Relaxed structures from a DFT study of Be on Si's site at the Frank partial of interstitial type in Si (Fd-3m)

They can include metastable forms and reference structures, such as a clean host or a free molecule. Learned potentials proposed many of the starting structures, and made any amorphous part.

The defect in the dipole's cell (BeSi623, charge -1, net moment 1 μB), relaxed in r2SCAN:
624
Lattice="20.0514 -20.3168 -0.0005 20.2121 20.3168 -0.0013 0 0 15.3992" pbc="T T T"
Si 25.354 -12.394 0.019
Si 18.65 -9.756 0.018
Si 14.117 -9.156 0.005
Si 20.901 -9.006 0.037
Si 14.14 -6.765 0.042
Si 25.573 6.785 0.034
Si 18.802 9.02 0.036
Si 25.589 9.178 -0.001
Si 21.051 9.77 0.014
Si 14.335 12.399 0.02
Si 25.373 -10.051 0.054
Si 27.657 -9.523 0.095
Si 27.656 -7.141 0.107
Si 20.935 -6.653 0.073
Si 29.915 -6.554 0.113
Si 23.217 -5.963 0.091
Si 16.375 -5.893 0.065
Si 29.956 -4.158 0.145
Si 23.277 -3.585 0.124
Si 16.393 -3.514 0.114
Si 25.576 -2.881 0.142
Si 11.804 -2.809 0.12
Si 18.673 -2.735 0.121
Si 21.053 2.749 0.118
Si 27.946 2.844 0.105
Si 23.332 3.529 0.104
Si 16.458 3.604 0.134
Si 23.34 5.91 0.058
Si 16.5 5.98 0.095
Si 9.776 6.56 0.128
Si 18.779 6.669 0.073
Si 12.041 7.142 0.115
Si 12.038 9.524 0.096
Si 14.323 10.056 0.056
Si 25.669 -0.461 0.219
Si 18.73 -0.364 0.184
Si 21.011 0.377 0.179
Si 14.17 2.895 0.164
Si 9.756 4.163 0.175
Si 14.18 0.475 0.277
Si 11.917 -0.293 0.427
Si 27.997 0.336 0.355
Si 31.406 1.366 1.396
Si 8.293 -1.336 1.476
Si 6.004 -1.135 1.603
Si 33.71 -1.123 1.67
Si 5.943 1.126 1.659
Si 33.674 1.145 1.663
Si 3.831 1.955 1.744
Si 37.779 1.978 1.735
Si 22.072 18.351 1.738
Si 19.719 -19.146 1.755
Si 17.547 -15.996 1.842
Si 6.388 -4.765 1.842
Si 8.506 -3.631 1.841
Si 35.822 -1.944 1.757
Si 31.214 3.643 1.845
Si 22.127 16.009 1.838
Si 19.922 19.158 1.759
Si 24.111 -16.062 1.873
Si 19.744 -15.205 1.859
Si 26.439 -13.253 1.943
Si 13.082 -13.197 1.872
Si 19.748 -12.872 1.9
Si 15.263 -12.223 1.892
Si 21.984 -12.145 1.92
Si 15.275 -9.866 1.926
Si 10.811 -9.568 1.892
Si 17.504 -9.013 1.947
Si 10.861 -7.19 1.889
Si 33.335 -4.743 1.907
Si 35.626 -4.246 1.878
Si 6.357 4.739 1.899
Si 33.306 4.797 1.85
Si 28.847 7.217 1.882
Si 22.201 9.031 1.942
Si 28.893 9.594 1.889
Si 24.43 9.888 1.92
Si 17.705 12.155 1.919
Si 24.436 12.246 1.886
Si 19.94 12.884 1.898
Si 26.619 13.225 1.866
Si 13.254 13.253 1.95
Si 19.933 15.216 1.857
Si 28.741 -10.441 2.024
Si 22.012 -9.808 1.959
Si 24.288 -9.181 1.981
Si 31.001 -7.49 2.026
Si 24.317 -6.816 2.014
Si 17.527 -6.651 1.985
Si 26.598 -6.199 2.036
Si 12.982 -6.026 1.97
Si 19.792 -5.877 2.001
Si 12.974 -3.591 2.034
Si 19.833 -3.513 2.039
Si 15.236 -2.733 2.046
Si 24.498 2.748 2.03
Si 19.895 3.529 2.038
Si 26.753 3.608 2.015
Si 19.924 5.893 2
Si 26.732 6.045 1.96
Si 13.109 6.207 2.043
Si 22.187 6.668 1.979
Si 15.391 6.826 2.017
Si 8.693 7.496 2.038
Si 15.412 9.189 1.982
Si 17.687 9.819 1.958
Si 10.955 10.446 2.023
Si 26.651 -3.79 2.065
Si 28.93 -3.144 2.108
Si 22.126 -2.785 2.05
Si 22.185 -0.409 2.091
Si 24.477 0.349 2.118
Si 17.584 0.423 2.115
Si 17.605 2.799 2.06
Si 10.791 3.155 2.135
Si 13.072 3.799 2.079
Si 15.315 -0.338 2.172
Si 28.882 -0.705 2.406
Si 10.874 0.718 2.428
Si 8.817 -0.066 3.34
Si 30.914 0.112 3.303
Si 5.024 -1.925 3.55
Si 32.552 -1.574 3.617
Si 7.138 1.596 3.582
Si 34.663 1.944 3.587
Si 20.738 -18.344 3.687
Si 2.867 -1.159 3.654
Si 36.83 -1.143 3.678
Si 2.827 1.155 3.668
Si 36.809 1.171 3.67
Si 18.916 18.355 3.693
Si 20.821 -16.001 3.78
Si 23.039 -15.265 3.801
Si 16.463 -15.224 3.776
Si 23.074 -12.95 3.842
Si 16.428 -12.902 3.813
Si 18.641 -12.096 3.83
Si 11.957 -10.226 3.819
Si 9.712 -6.536 3.804
Si 5.182 -4.214 3.757
Si 9.73 -4.146 3.79
Si 32.256 -3.864 3.822
Si 7.44 3.88 3.822
Si 29.978 4.173 3.777
Si 34.509 4.236 3.764
Si 29.991 6.562 3.799
Si 32.122 7.728 3.798
Si 25.587 9.18 3.848
Si 27.746 10.252 3.814
Si 21.053 12.112 3.826
Si 27.79 12.617 3.796
Si 23.266 12.921 3.807
Si 16.616 12.957 3.844
Si 23.226 15.243 3.768
Si 16.645 15.271 3.803
Si 18.86 16.012 3.781
Si 25.354 -12.393 3.869
Si 25.374 -10.05 3.904
Si 18.651 -9.755 3.868
Si 27.659 -9.52 3.946
Si 14.118 -9.159 3.855
Si 20.899 -9.008 3.887
Si 14.139 -6.767 3.892
Si 20.93 -6.656 3.924
Si 23.209 -5.969 3.941
Si 16.375 -5.894 3.914
Si 23.332 3.527 3.948
Si 23.339 5.909 3.906
Si 16.5 5.979 3.944
Si 18.779 6.669 3.922
Si 25.572 6.786 3.882
Si 18.802 9.02 3.885
Si 12.038 9.524 3.945
Si 21.051 9.77 3.864
Si 14.324 10.052 3.908
Si 14.338 12.394 3.873
Si 27.66 -7.138 3.958
Si 29.923 -6.555 3.968
Si 29.946 -4.158 4.007
Si 23.261 -3.592 3.976
Si 16.394 -3.514 3.963
Si 25.548 -2.884 3.996
Si 11.804 -2.81 3.97
Si 18.675 -2.735 3.968
Si 18.737 -0.363 4.024
Si 21.022 0.377 4.012
Si 21.053 2.749 3.964
Si 27.911 2.828 3.955
Si 14.17 2.894 4.013
Si 16.458 3.603 3.982
Si 9.755 4.162 4.025
Si 9.776 6.559 3.978
Si 12.041 7.142 3.964
Si 25.549 -0.46 4.101
Si 14.18 0.474 4.125
Si 27.806 0.308 4.237
Si 11.917 -0.294 4.275
Si 8.288 -1.336 5.327
Si 31.398 1.357 5.31
Si 5.998 -1.135 5.456
Si 5.933 1.126 5.513
Si 33.681 1.155 5.488
Si 19.74 -19.146 5.618
Si 35.843 -1.943 5.611
Si 33.737 -1.107 5.553
Si 3.818 1.953 5.602
Si 37.809 1.981 5.605
Si 22.076 18.35 5.592
Si 19.928 19.159 5.615
Si 24.108 -16.064 5.724
Si 17.554 -15.993 5.697
Si 19.749 -15.203 5.713
Si 13.078 -13.203 5.721
Si 15.261 -12.227 5.742
Si 10.811 -9.57 5.743
Si 10.861 -7.191 5.739
Si 6.386 -4.764 5.693
Si 33.332 -4.731 5.747
Si 35.627 -4.245 5.725
Si 8.505 -3.631 5.692
Si 31.19 3.652 5.684
Si 6.355 4.738 5.75
Si 33.305 4.788 5.696
Si 28.842 7.216 5.733
Si 28.89 9.594 5.739
Si 24.435 12.248 5.737
Si 19.942 12.883 5.749
Si 26.618 13.226 5.717
Si 19.937 15.215 5.709
Si 22.13 16.008 5.689
Si 26.438 -13.253 5.793
Si 19.75 -12.872 5.752
Si 21.985 -12.145 5.771
Si 15.273 -9.87 5.777
Si 22.011 -9.809 5.809
Si 24.286 -9.183 5.831
Si 17.502 -9.016 5.797
Si 17.523 -6.653 5.836
Si 12.982 -6.027 5.821
Si 19.923 5.892 5.849
Si 26.725 6.046 5.812
Si 22.186 6.667 5.828
Si 22.201 9.03 5.792
Si 15.413 9.186 5.833
Si 17.688 9.817 5.809
Si 24.429 9.889 5.771
Si 17.707 12.153 5.771
Si 13.254 13.259 5.795
Si 28.741 -10.442 5.874
Si 31.003 -7.494 5.879
Si 24.312 -6.819 5.863
Si 26.592 -6.202 5.885
Si 19.786 -5.88 5.852
Si 26.633 -3.794 5.915
Si 12.975 -3.591 5.884
Si 19.823 -3.516 5.89
Si 22.112 -2.787 5.903
Si 15.237 -2.734 5.895
Si 24.479 2.748 5.884
Si 17.605 2.798 5.909
Si 19.894 3.528 5.886
Si 26.737 3.608 5.867
Si 13.073 3.799 5.928
Si 13.11 6.206 5.892
Si 15.392 6.824 5.867
Si 8.692 7.495 5.888
Si 10.956 10.443 5.873
Si 28.91 -3.15 5.964
Si 22.14 -0.41 5.956
Si 15.317 -0.339 6.019
Si 17.587 0.422 5.959
Si 24.405 0.351 5.995
Si 10.792 3.155 5.984
Si 28.824 -0.71 6.241
Si 10.877 0.717 6.277
Si 8.821 -0.065 7.187
Si 30.863 0.084 7.168
Si 5.019 -1.924 7.405
Si 7.143 1.596 7.428
Si 34.643 1.946 7.439
Si 32.53 -1.581 7.466
Si 2.861 -1.159 7.513
Si 36.831 -1.141 7.539
Si 2.817 1.155 7.533
Si 36.795 1.173 7.518
Si 18.917 18.356 7.549
Si 20.726 -18.346 7.561
Si 20.82 -16.003 7.635
Si 16.458 -15.226 7.627
Si 5.181 -4.213 7.609
Si 9.732 -4.146 7.639
Si 29.966 4.17 7.629
Si 34.501 4.237 7.617
Si 29.988 6.56 7.649
Si 32.12 7.724 7.649
Si 27.79 12.617 7.646
Si 23.225 15.243 7.621
Si 18.859 16.013 7.63
Si 23.038 -15.266 7.653
Si 23.073 -12.952 7.694
Si 16.425 -12.904 7.664
Si 25.353 -12.395 7.719
Si 18.639 -12.099 7.68
Si 11.956 -10.229 7.67
Si 18.648 -9.757 7.719
Si 14.116 -9.161 7.706
Si 20.897 -9.01 7.737
Si 14.138 -6.768 7.743
Si 9.712 -6.536 7.654
Si 32.251 -3.872 7.668
Si 7.441 3.881 7.671
Si 25.568 6.788 7.733
Si 18.803 9.02 7.737
Si 25.586 9.181 7.699
Si 21.052 9.77 7.715
Si 27.745 10.252 7.666
Si 21.053 12.112 7.678
Si 14.338 12.398 7.719
Si 23.266 12.921 7.659
Si 16.617 12.958 7.693
Si 16.644 15.273 7.652
Si 25.372 -10.051 7.754
Si 27.657 -9.523 7.795
Si 27.656 -7.141 7.807
Si 20.926 -6.659 7.774
Si 29.92 -6.559 7.817
Si 23.205 -5.972 7.791
Si 16.373 -5.896 7.765
Si 23.251 -3.596 7.826
Si 16.391 -3.516 7.814
Si 25.536 -2.888 7.848
Si 11.806 -2.81 7.819
Si 18.67 -2.737 7.821
Si 21.044 2.75 7.817
Si 27.898 2.825 7.804
Si 23.321 3.531 7.802
Si 16.459 3.602 7.833
Si 23.335 5.912 7.758
Si 16.501 5.978 7.795
Si 9.777 6.559 7.828
Si 18.78 6.668 7.773
Si 12.042 7.14 7.813
Si 12.04 9.522 7.794
Si 14.324 10.054 7.755
Si 29.939 -4.162 7.855
Si 25.523 -0.465 7.949
Si 18.72 -0.365 7.881
Si 20.995 0.377 7.874
Si 14.171 2.894 7.862
Si 9.755 4.162 7.875
Si 14.184 0.474 7.975
Si 11.921 -0.294 8.124
Si 27.779 0.302 8.087
Si 8.294 -1.336 9.175
Si 31.372 1.357 9.156
Si 6.006 -1.135 9.303
Si 33.655 1.154 9.34
Si 33.712 -1.108 9.41
Si 5.946 1.126 9.361
Si 3.834 1.955 9.449
Si 22.062 18.352 9.45
Si 19.694 -19.146 9.484
Si 6.388 -4.765 9.542
Si 8.507 -3.631 9.542
Si 35.822 -1.941 9.463
Si 37.745 1.974 9.483
Si 31.18 3.652 9.535
Si 22.126 16.009 9.541
Si 19.909 19.159 9.48
Si 24.111 -16.062 9.574
Si 17.542 -15.999 9.551
Si 19.74 -15.208 9.564
Si 26.44 -13.253 9.643
Si 13.074 -13.206 9.574
Si 19.744 -12.876 9.603
Si 15.257 -12.23 9.593
Si 21.981 -12.148 9.621
Si 15.271 -9.872 9.628
Si 10.811 -9.568 9.594
Si 17.5 -9.017 9.647
Si 10.863 -7.191 9.589
Si 33.332 -4.734 9.595
Si 35.624 -4.244 9.573
Si 6.357 4.739 9.6
Si 33.298 4.783 9.552
Si 28.842 7.215 9.585
Si 22.201 9.03 9.643
Si 28.893 9.593 9.588
Si 24.43 9.888 9.622
Si 17.705 12.156 9.623
Si 24.436 12.246 9.587
Si 19.939 12.885 9.6
Si 26.619 13.226 9.567
Si 13.254 13.257 9.643
Si 19.932 15.217 9.561
Si 28.741 -10.443 9.724
Si 22.008 -9.812 9.659
Si 24.284 -9.186 9.681
Si 31.003 -7.498 9.726
Si 24.309 -6.822 9.713
Si 17.522 -6.655 9.687
Si 26.589 -6.206 9.735
Si 12.982 -6.026 9.672
Si 19.785 -5.882 9.703
Si 12.975 -3.59 9.735
Si 19.822 -3.518 9.742
Si 15.236 -2.732 9.747
Si 24.473 2.747 9.733
Si 19.894 3.528 9.741
Si 26.728 3.611 9.716
Si 19.923 5.892 9.701
Si 26.724 6.046 9.661
Si 13.11 6.206 9.742
Si 22.186 6.667 9.682
Si 15.392 6.825 9.716
Si 8.693 7.495 9.737
Si 15.412 9.188 9.682
Si 17.688 9.819 9.659
Si 10.957 10.441 9.722
Si 26.628 -3.8 9.763
Si 28.903 -3.157 9.81
Si 22.11 -2.789 9.756
Si 22.132 -0.412 9.806
Si 17.584 0.422 9.818
Si 24.394 0.351 9.846
Si 17.605 2.798 9.762
Si 10.793 3.155 9.834
Si 13.073 3.799 9.778
Si 15.315 -0.338 9.874
Si 28.81 -0.717 10.072
Si 10.879 0.717 10.126
Si 8.824 -0.067 11.037
Si 30.834 0.083 11.009
Si 5.028 -1.926 11.25
Si 32.506 -1.58 11.333
Si 7.148 1.596 11.279
Si 20.741 -18.344 11.394
Si 2.872 -1.159 11.357
Si 36.781 -1.145 11.411
Si 2.829 1.154 11.371
Si 36.701 1.169 11.399
Si 34.512 1.91 11.359
Si 18.88 18.36 11.409
Si 20.821 -16.002 11.483
Si 23.039 -15.264 11.502
Si 16.442 -15.239 11.479
Si 23.074 -12.951 11.543
Si 16.415 -12.914 11.516
Si 18.631 -12.104 11.531
Si 11.958 -10.227 11.52
Si 9.713 -6.536 11.503
Si 5.182 -4.215 11.458
Si 9.733 -4.146 11.489
Si 32.251 -3.876 11.514
Si 7.442 3.881 11.521
Si 29.957 4.174 11.479
Si 34.482 4.214 11.476
Si 29.99 6.56 11.499
Si 32.118 7.727 11.5
Si 25.589 9.178 11.549
Si 27.747 10.251 11.514
Si 21.053 12.112 11.527
Si 27.792 12.615 11.495
Si 23.267 12.92 11.508
Si 16.612 12.962 11.545
Si 23.226 15.243 11.469
Si 16.636 15.278 11.507
Si 18.851 16.015 11.482
Si 25.354 -12.394 11.569
Si 25.373 -10.051 11.603
Si 18.645 -9.761 11.569
Si 27.658 -9.523 11.645
Si 14.116 -9.158 11.556
Si 20.895 -9.012 11.587
Si 14.139 -6.766 11.593
Si 20.926 -6.66 11.624
Si 23.206 -5.972 11.641
Si 16.374 -5.894 11.616
Si 27.895 2.83 11.644
Si 23.338 5.909 11.61
Si 16.5 5.979 11.645
Si 18.78 6.668 11.623
Si 25.572 6.785 11.586
Si 18.802 9.02 11.586
Si 12.039 9.522 11.645
Si 21.051 9.77 11.565
Si 14.323 10.055 11.605
Si 14.334 12.398 11.571
Si 27.658 -7.142 11.656
Si 29.922 -6.566 11.663
Si 29.944 -4.173 11.696
Si 23.256 -3.597 11.678
Si 16.392 -3.514 11.665
Si 25.544 -2.889 11.699
Si 11.805 -2.808 11.67
Si 18.672 -2.736 11.673
Si 18.729 -0.364 11.737
Si 21.009 0.377 11.734
Si 21.05 2.749 11.67
Si 14.17 2.895 11.713
Si 23.329 3.528 11.659
Si 16.458 3.604 11.684
Si 9.757 4.163 11.724
Si 9.777 6.559 11.678
Si 12.042 7.141 11.663
Si 25.521 -0.469 11.792
Si 14.182 0.475 11.826
Si 27.766 0.318 11.913
Si 11.92 -0.294 11.976
Si 8.295 -1.337 13.025
Si 31.092 1.255 13.099
Si 6.006 -1.135 13.152
Si 5.945 1.126 13.209
Si 19.719 -19.148 13.31
Si 35.745 -1.926 13.333
Si 33.598 -1.135 13.34
Si 33.444 1.122 13.265
Si 3.833 1.955 13.295
Si 37.779 1.975 13.297
Si 22.074 18.349 13.289
Si 19.925 19.158 13.313
Si 24.112 -16.063 13.423
Si 17.547 -15.999 13.396
Si 19.743 -15.205 13.411
Si 13.066 -13.215 13.423
Si 15.249 -12.232 13.442
Si 10.81 -9.567 13.442
Si 10.863 -7.19 13.438
Si 6.389 -4.766 13.392
Si 35.611 -4.237 13.426
Si 8.507 -3.632 13.391
Si 31.153 3.599 13.376
Si 6.357 4.738 13.449
Si 33.272 4.77 13.399
Si 28.845 7.216 13.434
Si 28.894 9.593 13.438
Si 24.436 12.246 13.436
Si 19.94 12.884 13.448
Si 26.62 13.225 13.416
Si 19.932 15.216 13.408
Si 22.127 16.007 13.388
Si 26.439 -13.253 13.493
Si 19.748 -12.872 13.45
Si 21.984 -12.143 13.47
Si 15.271 -9.873 13.477
Si 22.013 -9.806 13.508
Si 24.291 -9.178 13.53
Si 17.5 -9.016 13.497
Si 17.525 -6.654 13.536
Si 12.982 -6.024 13.521
Si 33.323 -4.734 13.452
Si 26.731 6.042 13.512
Si 22.187 6.668 13.531
Si 22.202 9.03 13.492
Si 15.412 9.189 13.532
Si 17.687 9.819 13.508
Si 24.43 9.888 13.471
Si 17.705 12.155 13.47
Si 13.249 13.258 13.494
Si 28.74 -10.443 13.574
Si 30.999 -7.497 13.58
Si 24.323 -6.811 13.562
Si 26.607 -6.191 13.583
Si 19.788 -5.88 13.553
Si 26.67 -3.775 13.608
Si 12.975 -3.59 13.584
Si 19.828 -3.516 13.592
Si 28.959 -3.114 13.637
Si 22.119 -2.787 13.607
Si 15.236 -2.732 13.597
Si 24.493 2.746 13.588
Si 17.605 2.799 13.611
Si 19.895 3.529 13.591
Si 26.75 3.607 13.574
Si 13.073 3.8 13.629
Si 19.924 5.893 13.551
Si 13.11 6.207 13.592
Si 15.391 6.826 13.567
Si 8.692 7.494 13.587
Si 10.955 10.441 13.573
Si 22.161 -0.411 13.666
Si 15.315 -0.338 13.724
Si 24.439 0.349 13.712
Si 17.584 0.423 13.668
Si 10.793 3.156 13.684
Si 28.998 -0.636 13.791
Si 10.877 0.718 13.977
Si 8.823 -0.066 14.887
Be 30.811 0.09 15.033
Si 5.026 -1.925 15.099
Si 7.147 1.596 15.128
Si 34.588 1.929 15.126
Si 20.739 -18.344 15.237
Si 2.869 -1.159 15.203
Si 36.815 -1.146 15.228
Si 2.828 1.154 15.218
Si 36.756 1.168 15.2
Si 18.906 18.356 15.238
Si 20.821 -16.002 15.33
Si 23.039 -15.265 15.35
Si 16.447 -15.232 15.322
Si 5.182 -4.215 15.307
Si 9.732 -4.146 15.339
Si 32.331 -1.566 15.252
Si 29.994 4.187 15.341
Si 34.488 4.224 15.31
Si 29.999 6.567 15.347
Si 32.122 7.733 15.35
Si 27.792 12.615 15.345
Si 23.226 15.242 15.318
Si 18.853 16.013 15.328
Si 23.074 -12.951 15.392
Si 16.421 -12.907 15.361
Si 18.636 -12.099 15.378
Si 11.959 -10.223 15.367
Si 9.713 -6.536 15.353
Si 32.269 -3.874 15.386
Si 7.442 3.881 15.371
Si 27.747 10.251 15.363
Si 21.053 12.112 15.375
Si 23.267 12.92 15.357
Si 16.613 12.96 15.391
Si 16.637 15.275 15.35
